Computed values

RbPb₂IO₆ [P2₁/c, no. 14] by r2SCAN shifted to the HSE06 gap -> refractive index at 589 nm nearly normal to the ab plane 2.08, n (E ∥ b, λ = 589 nm) 2.09, refractive index at 589 nm in a direction 4° from the a axis 2.13
C16H13N3 [P-1] by r2SCAN+rVV10 shifted to the HSE06 gap -> refractive index at 589 nm in a direction 22° from the a axis 1.59, refractive index at 589 nm in a direction 36° from the b axis 2.06, refractive index at 53° from [001] at a wavelength of 589 nm 2.94
In₂P₂S₆ [Pc, no. 7] by r2SCAN+rVV10 shifted to the HSE06 gap -> refractive index at 589 nm in a direction 15° from the a axis 2.56, n (E ∥ b, λ = 589 nm) 2.88, refractive index at 49° from [001] at a wavelength of 589 nm 2.89
C₂₀H₁₄N₂O₈ [P-1, no. 2] by r2SCAN+rVV10 shifted to the HSE06 gap -> refractive index at 589 nm in a direction 32° from the a axis 1.51, refractive index at 589 nm in a direction 36° from the b axis 2.04, refractive index at 27° from [001] at a wavelength of 589 nm 2.36